First-principles data

[DD-RSH-CAM] ZnInGaO4 (R3m), Co on Zn's site: shortest Co–O bond length, q = +3 = 1.79 Å, displacement of Co from the lattice site in charge state +3 = 0.01 Å, shortest Co–O bond length, q = +2 = 1.83 Å, displacement of Co from the lattice site in charge state +2 = 0.15 Å, shortest Co–O bond length, q = +1 = 1.86 Å, displacement of Co from the lattice site in charge state +1 = 0.10 Å
[HSE06] tetragonal perovskite BaO₃Ti, Co replacing Ti (remark: the perfect host is probably unstable at 0 K): shortest Co–O bond length, q = +3 = 1.69 Å, displacement of Co from the lattice site in charge state +3 = 0.41 Å, shortest Co–O bond length, q = -1 = 1.78 Å, displacement of Co from the lattice site in charge state -1 = 0.03 Å, shortest Co–O bond length, q = -2 = 2.09 Å, displacement of Co from the lattice site in charge state -2 = 0.10 Å